Computed values

compound, system, theory, remark, result
the gas-phase insertion MoH2Cp2 + SiCl2 → MoH(SiHCl2)Cp2, -, ωB97M-V//ωB97X-D3(BJ), -, Eckart tunneling coefficient of the highest-lying transition state at 100 °C 1.1; Eckart tunneling coefficient of the highest-lying transition state at 200 °C 1.1; Eckart tunneling coefficient of the highest-lying transition state at 300 °C 1; Eckart tunneling coefficient of the highest-lying transition state at 400 °C 1
the gas-phase ligand exchange RuCl4 + SiH3N(CH3)2 → Ru(N(CH3)2)Cl3 + SiH3Cl, -, ωB97M-V//ωB97X-D3(BJ) (ωB97X-V for some structures), -, Eckart tunneling coefficient of the highest-lying transition state at 100 °C 1; Eckart tunneling coefficient of the highest-lying transition state at 200 °C 1; Eckart tunneling coefficient of the highest-lying transition state at 300 °C 1; Eckart tunneling coefficient of the highest-lying transition state at 400 °C 1
the gas-phase oxidative addition IrCl3 + H2 → IrH2Cl3, -, ωB97M-V//ωB97X-D3(BJ), -, tunneling factor κ from the Eckart model at 100 °C for the triplet pathway's highest transition state 0.63; tunneling factor κ from the Eckart model at 200 °C for the triplet pathway's highest transition state 0.66; tunneling factor κ from the Eckart model at 300 °C for the triplet pathway's highest transition state 0.69; tunneling factor κ from the Eckart model at 400 °C for the triplet pathway's highest transition state 0.71
addition MoO2Cl2(g) + H2(g) → MoH(O)(OH)Cl2(g), -, ωB97M-V//ωB97X-D3(BJ), -, Eckart tunneling coefficient of the highest-lying transition state at 100 °C 20; Eckart tunneling coefficient of the highest-lying transition state at 200 °C 4.5; Eckart tunneling coefficient of the highest-lying transition state at 300 °C 2.5; Eckart tunneling coefficient of the highest-lying transition state at 400 °C 1.9
silylation channel of the gas-phase SiH3N(CH3)2 + SiH2Cl2 reaction leading to CH3N(CH3)SiH2SiHCl2 + H2, -, ωB97M-V//ωB97X-D3(BJ), -, Eckart tunneling coefficient of the highest-lying transition state at 100 °C 2.6; Eckart tunneling coefficient of the highest-lying transition state at 200 °C 1.7; Eckart tunneling coefficient of the highest-lying transition state at 300 °C 1.4; Eckart tunneling coefficient of the highest-lying transition state at 400 °C 1.3
the gas-phase silylation NbBr5 + SiH4 → Nb(SiH3)Br4 + HBr, -, ωB97M-V//ωB97X-D3(BJ), -, Eckart tunneling coefficient of the highest-lying transition state at 100 °C 1; Eckart tunneling coefficient of the highest-lying transition state at 200 °C 1; Eckart tunneling coefficient of the highest-lying transition state at 300 °C 1; Eckart tunneling coefficient of the highest-lying transition state at 400 °C 1
oxidative addition reaction Fe(CO)4 + H2 → FeH2(CO)4 in the gas phase, -, ωB97M-V//ωB97X-D3(BJ), -, "κ_Eckart (singlet path, highest TS, 100 °C) 1; κ_Eckart (singlet path, highest TS, 200 °C) 1; κ_Eckart (singlet path, highest TS, 300 °C) 1; κ_Eckart (singlet path, highest TS, 400 °C) 1"
gas-phase abstraction reaction of H atoms with GeH4 to give GeH3 and H2, -, ωB97M-V//ωB97X-D3(BJ), -, Eckart tunneling coefficient of the highest-lying transition state at 100 °C 1.4; Eckart tunneling coefficient of the highest-lying transition state at 200 °C 1.2; Eckart tunneling coefficient of the highest-lying transition state at 300 °C 1.2; Eckart tunneling coefficient of the highest-lying transition state at 400 °C 1.1
gas-phase reaction MoCl5 + Si(OOH)(OSiH3)3 → Mo(OOSi(OSiH3)3)Cl4 + HCl, second reactant: a molecular model of a hydroperoxide; surface modeled: silica, ωB97M-V//ωB97X-D3(BJ), "another of the model's groups binds in the highest saddle, which may lie too low", Eckart tunneling coefficient of the highest-lying transition state at 100 °C 1.4; Eckart tunneling coefficient of the highest-lying transition state at 200 °C 1.2; Eckart tunneling coefficient of the highest-lying transition state at 300 °C 1.2; Eckart tunneling coefficient of the highest-lying transition state at 400 °C 1.1
gas-phase proton-transfer reaction HfCl4 + HCOOH → Hf(HCOO)Cl3 + HCl, -, ωB97M-V//ωB97X-D3(BJ), -, Eckart tunneling coefficient of the highest-lying transition state at 100 °C 1; Eckart tunneling coefficient of the highest-lying transition state at 200 °C 1; Eckart tunneling coefficient of the highest-lying transition state at 300 °C 1; Eckart tunneling coefficient of the highest-lying transition state at 400 °C 1
gas-phase proton-transfer reaction MoOF4 + HI → MoOF3I + HF, -, ωB97M-V//ωB97X-D3(BJ), -, Eckart tunneling coefficient of the highest-lying transition state at 100 °C 1.4; Eckart tunneling coefficient of the highest-lying transition state at 200 °C 1.2; Eckart tunneling coefficient of the highest-lying transition state at 300 °C 1.2; Eckart tunneling coefficient of the highest-lying transition state at 400 °C 1.1
MoF6 + AlI3 → MoF5I + AlFI2 (gas-phase ligand exchange), -, ωB97M-V//ωB97X-D3(BJ) (ωB97X-V for some structures), -, Eckart tunneling coefficient of the highest-lying transition state at 100 °C 1; Eckart tunneling coefficient of the highest-lying transition state at 200 °C 1; Eckart tunneling coefficient of the highest-lying transition state at 300 °C 1; Eckart tunneling coefficient of the highest-lying transition state at 400 °C 1
gas-phase reaction Hf(CH3)2Cp2 + Si(OH)(CH3)(OSiH3)2 → Hf(OSi(CH3)(OSiH3)2)(CH3)2Cp + CpH, second reactant: a molecular model of a silanol beside a methyl; surface modeled: a low-k organosilicate, ωB97M-V//ωB97X-D3(BJ), -, Eckart tunneling coefficient of the highest-lying transition state at 100 °C 3.3; Eckart tunneling coefficient of the highest-lying transition state at 200 °C 2; Eckart tunneling coefficient of the highest-lying transition state at 300 °C 1.6; Eckart tunneling coefficient of the highest-lying transition state at 400 °C 1.4
addition MoO2I2(g) + Si2H6(g) → MoO(SiH3O)(SiH3)I2(g), -, ωB97M-V//ωB97X-D3(BJ), -, Eckart tunneling coefficient of the highest-lying transition state at 100 °C 1; Eckart tunneling coefficient of the highest-lying transition state at 200 °C 1; Eckart tunneling coefficient of the highest-lying transition state at 300 °C 1; Eckart tunneling coefficient of the highest-lying transition state at 400 °C 1
gas-phase proton-transfer reaction SiCl4 + CH3CH(CH3)OH → SiCl3OCH(CH3)2 + HCl, -, ωB97M-V//ωB97X-D3(BJ), -, Eckart tunneling coefficient of the highest-lying transition state at 100 °C 1; Eckart tunneling coefficient of the highest-lying transition state at 200 °C 1; Eckart tunneling coefficient of the highest-lying transition state at 300 °C 1; Eckart tunneling coefficient of the highest-lying transition state at 400 °C 1
gas-phase proton-transfer reaction Zn(C2H5)2 + HI → Zn(C2H5)I + C2H6, -, ωB97M-V//ωB97X-D3(BJ), -, Eckart tunneling coefficient of the highest-lying transition state at 100 °C 1.5; Eckart tunneling coefficient of the highest-lying transition state at 200 °C 1.3; Eckart tunneling coefficient of the highest-lying transition state at 300 °C 1.2; Eckart tunneling coefficient of the highest-lying transition state at 400 °C 1.1
gas-phase reaction SiCl3(CH2CH2CH3) + Si(NH2)4 → SiCl2(NH2)(CH2CH2CH3) + SiCl(NH2)3, second reactant: a molecular model of an amino group; surface modeled: silicon nitride, ωB97M-V//ωB97X-D3(BJ), -, Eckart tunneling coefficient of the highest-lying transition state at 100 °C 1; Eckart tunneling coefficient of the highest-lying transition state at 200 °C 1; Eckart tunneling coefficient of the highest-lying transition state at 300 °C 1; Eckart tunneling coefficient of the highest-lying transition state at 400 °C 1
gas-phase abstraction reaction of H atoms with ZrF4 to give ZrF3 and HF, -, ωB97M-V//ωB97X-D3(BJ), -, Eckart tunneling coefficient of the highest-lying transition state at 100 °C 1.4; Eckart tunneling coefficient of the highest-lying transition state at 200 °C 1.2; Eckart tunneling coefficient of the highest-lying transition state at 300 °C 1.1; Eckart tunneling coefficient of the highest-lying transition state at 400 °C 1.1
the gas-phase ligand exchange Si(OCH3)4 + SiH2Cl2 → SiCl(OCH3)3 + SiH2ClOCH3, -, ωB97M-V//ωB97X-D3(BJ), -, Eckart tunneling coefficient of the highest-lying transition state at 100 °C 1; Eckart tunneling coefficient of the highest-lying transition state at 200 °C 1; Eckart tunneling coefficient of the highest-lying transition state at 300 °C 1; Eckart tunneling coefficient of the highest-lying transition state at 400 °C 1
gas-phase proton-transfer reaction WOCl4 + HCOOH → WO(HCOO)Cl3 + HCl, -, ωB97M-V//ωB97X-D3(BJ), -, Eckart tunneling coefficient of the highest-lying transition state at 100 °C 1; Eckart tunneling coefficient of the highest-lying transition state at 200 °C 1; Eckart tunneling coefficient of the highest-lying transition state at 300 °C 1; Eckart tunneling coefficient of the highest-lying transition state at 400 °C 1
gas-phase reaction Ir(acac) + NH3 → IrH(acac)(NH2), acac: acetylacetonate, ωB97M-V//ωB97X-D3(BJ), -, Eckart tunneling coefficient of the highest-lying transition state at 100 °C 1; Eckart tunneling coefficient of the highest-lying transition state at 200 °C 1; Eckart tunneling coefficient of the highest-lying transition state at 300 °C 1; Eckart tunneling coefficient of the highest-lying transition state at 400 °C 1
gas-phase oxidative addition Ru(C2H5)Cp(CO) + Si2H6 → Ru(C2H5)(SiH3)2Cp(CO), -, ωB97M-V//ωB97X-D3(BJ), -, Eckart tunneling coefficient of the highest-lying transition state at 100 °C 1.2; Eckart tunneling coefficient of the highest-lying transition state at 200 °C 1.1; Eckart tunneling coefficient of the highest-lying transition state at 300 °C 1.1; Eckart tunneling coefficient of the highest-lying transition state at 400 °C 1.1
MoOCl4 + AlH(CH3)2 → MoH(O)Cl3 + Al(CH3)2Cl (gas-phase ligand exchange), -, ωB97M-V//ωB97X-D3(BJ), -, Eckart tunneling coefficient of the highest-lying transition state at 100 °C 1; Eckart tunneling coefficient of the highest-lying transition state at 200 °C 1; Eckart tunneling coefficient of the highest-lying transition state at 300 °C 1; Eckart tunneling coefficient of the highest-lying transition state at 400 °C 1
gas-phase abstraction reaction of H atoms with TiI4 to give TiI3 and HI, -, ωB97M-V//ωB97X-D3(BJ), -, Eckart tunneling coefficient of the highest-lying transition state at 100 °C 1; Eckart tunneling coefficient of the highest-lying transition state at 200 °C 1; Eckart tunneling coefficient of the highest-lying transition state at 300 °C 1; Eckart tunneling coefficient of the highest-lying transition state at 400 °C 1
gas-phase proton-transfer reaction MoO2Cl2 + H2O2 → MoO2(OOH)Cl + HCl, -, ωB97M-V//ωB97X-D3(BJ), -, Eckart tunneling coefficient of the highest-lying transition state at 100 °C 1.4; Eckart tunneling coefficient of the highest-lying transition state at 200 °C 1.2; Eckart tunneling coefficient of the highest-lying transition state at 300 °C 1.2; Eckart tunneling coefficient of the highest-lying transition state at 400 °C 1.1
gas-phase reaction MoOCl4 + B(OH)(OSiH3)2 → Mo(OB(OSiH3)2)(OH)Cl4, second reactant: a molecular model of boron's hydroxyl; surface modeled: silica, ωB97M-V//ωB97X-D3(BJ) (ωB97X-V for some structures), -, Eckart tunneling coefficient of the highest-lying transition state at 100 °C 3.7; Eckart tunneling coefficient of the highest-lying transition state at 200 °C 2.1; Eckart tunneling coefficient of the highest-lying transition state at 300 °C 1.7; Eckart tunneling coefficient of the highest-lying transition state at 400 °C 1.4
addition OsO4(g) + CH4(g) → OsO2(CH3O)(OH)(g), -, ωB97M-V//ωB97X-D3(BJ), -, Eckart tunneling coefficient of the highest-lying transition state at 100 °C 4.5; Eckart tunneling coefficient of the highest-lying transition state at 200 °C 2.3; Eckart tunneling coefficient of the highest-lying transition state at 300 °C 1.7; Eckart tunneling coefficient of the highest-lying transition state at 400 °C 1.5
MoO2F2 + AlH3 → MoH(O)2F + AlH2F (gas-phase ligand exchange), -, ωB97M-V//ωB97X-D3(BJ), -, Eckart tunneling coefficient of the highest-lying transition state at 100 °C 1; Eckart tunneling coefficient of the highest-lying transition state at 200 °C 1; Eckart tunneling coefficient of the highest-lying transition state at 300 °C 1; Eckart tunneling coefficient of the highest-lying transition state at 400 °C 1
gas-phase protolysis MoO2Cl2 + (CH3)2NNH2 → MoO2(CH3N(CH3)NH)Cl + HCl, -, ωB97M-V//ωB97X-D3(BJ), -, Eckart tunneling coefficient of the highest-lying transition state at 100 °C 1.2; Eckart tunneling coefficient of the highest-lying transition state at 200 °C 1.1; Eckart tunneling coefficient of the highest-lying transition state at 300 °C 1.1; Eckart tunneling coefficient of the highest-lying transition state at 400 °C 1.1
gas-phase proton-transfer reaction HfCl4 + N2H4 → Hf(NH2NH)Cl3 + HCl, -, ωB97M-V//ωB97X-D3(BJ), -, Eckart tunneling coefficient of the highest-lying transition state at 100 °C 1; Eckart tunneling coefficient of the highest-lying transition state at 200 °C 1; Eckart tunneling coefficient of the highest-lying transition state at 300 °C 1; Eckart tunneling coefficient of the highest-lying transition state at 400 °C 1
the gas-phase ligand exchange MoH2Cp2 + Al(C2H5)3 → MoH(C2H5)Cp2 + AlH(C2H5)2, -, ωB97M-V//ωB97X-D3(BJ), -, Eckart tunneling coefficient of the highest-lying transition state at 100 °C 1.2; Eckart tunneling coefficient of the highest-lying transition state at 200 °C 1.1; Eckart tunneling coefficient of the highest-lying transition state at 300 °C 1.1; Eckart tunneling coefficient of the highest-lying transition state at 400 °C 1.1
silylation channel of the gas-phase PtCl2(CO)2 + Si2H6 reaction leading to Pt(SiH3)Cl(CO)2 + SiH3Cl, -, ωB97M-V//ωB97X-D3(BJ), -, Eckart tunneling coefficient of the highest-lying transition state at 100 °C 1; Eckart tunneling coefficient of the highest-lying transition state at 200 °C 1; Eckart tunneling coefficient of the highest-lying transition state at 300 °C 1; Eckart tunneling coefficient of the highest-lying transition state at 400 °C 1